Simulation summary

Compound & Case & Method & Remark & Result \\
\hline
oxygen adatom on a single layer of GaTe in vacuum, with no substrate & - & r2SCAN+rVV10 & the same atoms are lower as another defect; not checked against measurements & binding energy of the free neutral atom to the sheet (positive if bound) 3.55 eV \\
otherwise H-passivated (110) surface of Si & gain peak (mostly the antisymmetric stretch of H bonded to Ge and Si) in the infrared difference spectrum (after less before, reacting groups only, field normal to the surface, 20 cm-1 line width) of the step GeH3* → GeH* + H2(g) (at two bonded surface atoms (Si-GeH3 and Si-H)), 1.3 nm² supercell & r2SCAN+rVV10 & not checked against measurements; this method's intensities are noisy on Si and Ge, and weak ones by twofold or more; the product may have lower forms & infrared intensity gained (per cell, as that of one line of the same height) 35 km/mol \\